Simulation summary

monoclinic ZrO$_{2}$ (P2$_{1}$/c, #14), (H$_\text{i}$–Ta$_\text{Zr}$) defect complex, charge -1, spin 1/2, about C1 symmetry, nucleus: O with 3 Zr at 2.15 to 2.20 Å, 1 H at 2.25 Å and 1 Ta at 2.25 Å, 2.25 Å from the atom with the most spin by DFT-HSE06 => principal ¹⁷O hyperfine value (smallest in size) -2.38 MHz, principal ¹⁷O hyperfine value (middle in size) 3.36 MHz, principal ¹⁷O hyperfine value (largest in size) 5.63 MHz, core-polarization part of the isotropic ¹⁷O hyperfine coupling 0.19 MHz